compound  space group  system  functional  result
BaCrS3  P63/mmc  -  r2SCAN  DOS near EF (about ±0.4 eV) 0.662 states/eV per atom; spin polarization near the Fermi level 63.82 %; max. atomic spin moment ms 2.225 Bohr magnetons
orthorhombic CaCuGe2SiSr  Fmmm, orthorhombic  Na-on-Ca substitution (Na_Ca), 1/4 substitution  r2SCAN  DOS near EF (about ±0.4 eV) 0.244 states/eV per atom
tetragonal Cr3Mo4  I4/mmm, tetragonal  W-on-Cr substitution (W_Cr) (8-fold site), 1/15 substitution  HSE12s  DOS near EF (about ±0.4 eV) 0.508 states/eV per atom
hexagonal Nb3S6Sn  P6322, hexagonal  neutral Nb interstitial (Nb_i), 40-atom simulation cell  GFN1-xTB (tight binding)  DOS near EF (about ±0.4 eV) 0.744 states/eV per atom
MgAl2Nb6C3  Cm  -  HSE03  DOS near EF (about ±0.4 eV) 0.327 states/eV per atom; ΔE_mix vs. R3m MgNb2C and R3m AlNb2C -2.092 meV per atom
TiNbV4  F-43m  Ta substituting for Nb, 1 in 4  PBEsol  DOS near EF (about ±0.4 eV) 1.593 states/eV per atom
Rh4Cu5  I4/mmm  -  PBEsol  DOS near EF (about ±0.4 eV) 1.100 states/eV per atom
hexagonal InPdTi  P-62m, hexagonal  -  WC  DOS near EF (about ±0.4 eV) 0.787 states/eV per atom
cubic LuPo  Fm-3m, cubic  Zr-on-Lu substitution (Zr_Lu), 1/16 substitution  PBEsol  DOS near EF (about ±0.4 eV) 0.725 states/eV per atom
tetragonal Al4HfTi2  I4/mmm, tetragonal  -  MS2  DOS near EF (about ±0.4 eV) 0.701 states/eV per atom
orthorhombic Ba2GaPt3  Pmm2, orthorhombic  neutral Ba interstitial (Ba_i), 24-atom simulation cell  PBEsol  DOS near EF (about ±0.4 eV) 0.456 states/eV per atom
trigonal S3Se7Sn4V  P3m1, trigonal  Sb-on-Sn substitution (Sb_Sn) (site 2 of 4), 1/12 substitution  HSE06+D3(BJ)  DOS near EF (about ±0.4 eV) 0.130 states/eV per atom; spin polarization near the Fermi level 34.96 %; max. atomic spin moment ms 1.837 Bohr magnetons